Computed values

Compound, Functional, Result
vertical YOBr/WSTe heterostructure of monolayers, HSE06 with r2SCAN's spin-orbit shift, calculated band gap E_g of WSTe 1.65 eV; calculated band gap E_g of YOBr 5.89 eV
vertical AlOCl/SnSb₂Te₄ heterostructure of monolayers, HSE06 with r2SCAN's spin-orbit shift, calculated band gap E_g of SnSb₂Te₄ 0.585 eV; calculated band gap E_g of AlOCl 7.51 eV